DFT results

Within r2SCAN, substitutional vanadium on the Cd site (next to 4 Te) in Mg2Cd2SeTe3 (No. 160) (site fraction 1/8) (remark: doubtful: the run may have ended in a false, metastable or unconverged electronic or spin state) is found to have a ΔE_sub of 1.0 eV.
Within SG4, substitutional Nb on the Ti site (NbTi) in C15 TiCo2 (site fraction 1/8) is found to have a ΔE_sub of 0.5 eV.